DFT results

Q: What does r2SCAN ΔSCF on r2SCAN+rVV10 geometries give for a C atom (in C10H24N3W; bonded to N and 3 C; one of 2 alike) of the adsorbed product of the step N-H* + W(NtBu)2(NMe2)2 → N-W(NtBu)2(NMe2)* + HNMe2 on β-Si3N4(0001) surface with 6.0 NH2 and 6.0 NH groups per nm² (coverage 0.67 × 10¹⁴ cm⁻²) (remark: its lab check passed, but had no case like this; the product may have lower forms)?
A: The EB(C 1s) (adsorbate-free surface E_vac = 0, calibrated to one experimental line) is 290.13 eV.

Task: estimate the ωB97M-V//ωB97X-D3(BJ) result for the H⁻ + Ir(PF3)4 dissociation channel of isolated IrH(PF3)4⁻ (remark: not checked against measurements).
Answer: reaction energy for dissociation at 0 K 3.67 eV

Task: estimate the CCSD(T)//ωB97X-D3(BJ) result for electron-impact cracking of RhBr(CO)2 gas to RhBr(CO)⁺ + CO + 2e⁻ (remark: not checked against measurements).
Answer: 0 K thermochemical limit for the reaction 10.91 eV

Task: estimate the r2SCAN with HSE06 band edges result for interstitial Si in Dy2O3 [Ia-3] (remark: a lower state may be missing; the host's gap may be too narrow; 4f levels left out).
Answer: (0/2+) transition level above the valence band 4.21 eV and (0/2+) transition level below the conduction band 1.24 eV

Task: estimate the r2SCAN result for Cl replacing Sc at the coincidence interface between Al3Sc(111) and Ru(0001) (Γ = 1/0.87 atoms/nm², 3:13 interface supercell, twisted by 16.1°, Ru lattice strained 2.7% and 2.7%) (remark: this method missed its lab check; an idealized interface, with no sites tried inside the Ru; the conductor would break within itself first).
Answer: Rice-Wang strengthening energy per solute atom (positive = strengthening, negative = embrittling), solute remaining on the Al3Sc surface -2.00 eV and segregation-induced change in W_sep per unit area (solute staying on the Al3Sc fracture surface) -0.37 J m⁻²

Task: estimate the rev-vdW-DF2 result for an ordered monolayer of the carboxylic acid C13H10O2 (R-COOH → RCOO* + H*, R = biphenyl-4-yl, H* on a surface anion) on adsorbate-free α-Al2O3(0001) (areal density 2.56 nm⁻², 1-molecule supercell) (remark: this kind of calculation missed its lab check).
Answer: monolayer thickness (top atom of the uncoated surface to top atom of the molecules, excluding H) 8.4 Å

Q: What does HSE06 on r2SCAN+rVV10 geometries give for cubic zinc-blende AlN with 8.33% of the cations substituted by Er (0 GPa, Al44Er4N48 quasirandom supercell, single configuration) (remark: not checked against measurements; 4f levels left out)?
A: The valence band offset relative to the wurtzite phase (anion-aligned) is -0.14 eV and the ΔEc relative to wurtzite (anion-aligned) is -0.91 eV.

Task: estimate the dielectric-dependent range-separated hybrid r2SCAN result for O_Bi defect in a free-standing BiOCl monolayer (remark: the same atoms are lower as another defect; one charge is never the lowest in HSE06 (negative U); such values missed their lab check).
Answer: (+/2+) double donor level above the valence band 1.09 eV, (+/2+) double donor level below the conduction band 3.84 eV and vacuum-referenced (+2/+1) charge transition level -7.72 eV

Q: What does a collision-limit estimate on ωB97M(2)//PBE0-D3(BJ) give for the gas-phase reaction ReI → Re + I (remark: not checked against measurements; a ground state's spin is unsure)?
A: The log10(k∞,max/s⁻¹) at 200 °C is -8.5, the log10(k∞,max/s⁻¹) at 300 °C is -4.6 and the log10(k∞,max/s⁻¹) at 400 °C is -1.8.

Task: estimate the r2SCAN+rVV10 result for the reaction MoCl5 → MoCl4* + Cl* at a full inhibitor layer of p-toluidine (bound by toluidine → C7H8N* + ½ H2; 2.0 per nm²), less one molecule per cell, on clean (110) facet of W (in-plane cell area 1.48 nm²) (remark: not checked against measurements; other bonds change too).
Answer: ΔE, separated reactants → adsorbed products -7.66 eV

Q: What does LC-ωPBE-D3(BJ)/SMD//B3LYP-D4 give for the OH⁻-induced cleavage in water of the Si-Cl bond of Si(OSiH3)2(OH)-Cl (a model cluster for SiO2 containing Cl residues) (direct mechanism with no adduct intermediate, 3 additional explicit waters, etchant concentration 1 mol/L) (remark: this method missed its lab check; the change with temperature is unreliable)?
A: The decadic logarithm of the Eyring–Polanyi rate per bond in s⁻¹ at 80 °C with etchant at 1 mol dm⁻³ is 4.8.

Q: What does r2SCAN give for zirconium replacing rhodium at the intrinsic stacking fault on the (111) plane in rhodium [Fm-3m] (remark: this method missed its lab check)?
A: The Δγ per 1% of sites (dilute random solution estimate) is -19.5 mJ/m².

Task: estimate the ωB97M-V//ωB97X-D3(BJ) result for the gas-phase dissociation Ru(CO)3(PMe3)⁺ → Ru(CO)2(PMe3)⁺ + CO (remark: not checked against measurements; far from the other functionals).
Answer: reaction energy for dissociation at 0 K 1.59 eV

Q: What does r2SCAN+rVV10 give for one CO molecule in amorphous Si4O5N2 (at one cell's bottleneck, in a ring of 6 Si, 1 N and 5 O atoms, centred 1.98 Å from the nearest atom of the undisturbed glass, closest contact C to O 2.39 Å) (remark: not checked against measurements; a learned potential made the glass; for the intact gas, which may also react with the glass)?
A: The Ea for permeation (highest transition state on the easiest route through the glass vs. the free gas) is 1.54 eV and the ZPE-corrected minus uncorrected permeation barrier is 0.07 eV.

Task: estimate the r2SCAN result for the P interstitial (P_i) in ordered In0.125Al0.875N [Cm] (ordered alloy) (remark: the spin is unsure; a lower state may be missing).
Answer: number of unpaired electrons in the +3 charge state 0.0, number of unpaired electrons in the +1 charge state 2, number of unpaired electrons in the 0 charge state 1, number of unpaired electrons in the -1 charge state 0.0, P site-projected magnetic moment inside the PAW augmentation sphere, defect charge +1 0.45 μ_B and P site-projected magnetic moment inside the PAW augmentation sphere, defect charge 0 0.29 μ_B

Task: estimate the r2SCAN+rVV10 result for a slab model of the antipolar orthorhombic Pbca ZrO2 (201) surface (free-standing, 7 cation layers) (indexed with a = 10.1 Å, b = 5.3 Å, c = 5.1 Å, no adsorbates) (remark: not checked against measurements).
Answer: mean surface M–(μ_2-O) bond distance 2.06 Å, average Bader charge of 2-fold coordinated surface O -1.33 e, mean surface M–(μ_3-O) bond distance 2.14 Å and average Bader charge of 3-fold coordinated surface O -1.32 e